formula	symmetry	case	experiment	theory	remark	result
InAt3	C2/m	-	-	r2SCAN+SOC	-	calculated lowest direct band-gap energy E_dir 0.804 eV
Sc3Au2Cu	P4/mmm	(1 1 0) face, 9.4 Å film	-	DFT (PBEsol)	-	near-Fermi-level density of states (DOS, window half-width ≈ 0.2 eV) 0.928 states/eV per atom
MoRu10Co	R-3	palladium dopant on a cobalt site, 1 in 4	-	hybrid DFT (HSE06)	-	substitution energy -1.01 eV
NiB	C2/c	aluminum dopant on a boron site, 1 in 16	-	DFT (r2SCAN)	-	length of lattice vector a 4.197 angstrom; b 4.197 angstrom; lattice constant c 7.754 angstrom; mean distance between the dopant and its 2 nearest neighbours 2.102 angstrom; atomic volume change ΔΩ/Ω0 3.844 %
CrFe5Ni6	C2/m	(1 0 0) face, 18.2 Å film	-	DFT (PBEsol)	doubtful	net magnetic moment μ 1.11 μ_B/atom
HfCoNi4	F-43m	-	-	PBEsol+DMFT	-	maximum long-time d-shell magnetic moment in the paramagnetic phase 1.537 μ_B; max. instantaneous d moment 1.815 μ_B
CoPt5	Cmmm	(010) surface, 11.6 Å film	-	PBEsol+DMFT	-	maximum long-time d-shell magnetic moment in the paramagnetic phase 1.811 μ_B; max. instantaneous d moment 2.006 μ_B
InGa2TeSe2	Cm	-	-	HSE06+D3(BJ)	-	calculated lowest direct band-gap energy E_dir 1.257 eV; mh* (harmonic average over directions) 0.281 m₀
Sr2Pt4Ga3Si	C222	germanium dopant on a gallium site (4-fold site), 1 in 9	-	SOGGA	-	near-Fermi-level density of states (DOS, window half-width ≈ 0.4 eV) 0.441 states/eV per atom
BaYB12	Fm-3m	neutral yttrium self-interstitial, 56-atom cell	-	DFT (r2SCAN)	-	near-Fermi-level density of states (DOS, window half-width ≈ 0.4 eV) 0.120 states/eV per atom
Y2H2ClI3	P3m1	neutral hydrogen self-interstitial, 32-atom cell	-	HSE06+D3	-	largest displacement of a host atom 0.343 angstrom
Ti5Te4	I4/m	antimony dopant on a titanium site (12-fold site), 1 in 15	-	DFT (r2SCAN)	-	length of lattice vector a 10.38 angstrom; lattice constant c 3.659 angstrom; mean distance between the dopant and its 12 nearest neighbours 2.991 angstrom; atomic volume change ΔΩ/Ω0 0.974 %
spinel CdAl2O4	Fd-3m	-	-	DFT (r2SCAN)	-	isotropic shear modulus μ (Hill approximation) 71.55 GPa; Young's modulus (Voigt–Reuss–Hill average) 191.3 GPa; single-crystal elastic constant C11 249.2 GPa; single-crystal elastic constant C12 169.2 GPa; single-crystal elastic constant C44 105.6 GPa; Poisson's ratio (Voigt–Reuss–Hill average) 0.337
AlSb	P4_2/mnm	(1 0 0) face, 7.5 Å film	AlSb (F-43m): ionisation energy = 5.2 eV	hybrid DFT (HSE06)	-	ionization potential (IP) 4.94 eV
RuCo4AlSi4	Amm2	-	-	DFT (r2SCAN)	-	near-Fermi-level density of states (DOS, window half-width ≈ 0.4 eV) 0.227 states/eV per atom; spin polarisation near the Fermi level 42.27 %; largest on-site spin moment 0.927 μ_B
Fe2CoPt3Ni2	Pmmm	aluminum dopant on an iron site, 1 in 8	-	SOGGA	-	near-Fermi-level density of states (DOS, window half-width ≈ 0.4 eV) 0.801 states/eV per atom; spin polarisation near the Fermi level -37.08 %; net spin magnetization integrated over the cell 37.64 μ_B; largest on-site spin moment 3.022 μ_B